Task: estimate the r²SCAN result for Fe3VTa4 (Pmmm, orthorhombic).
Answer: formation energy 0.0 eV/atom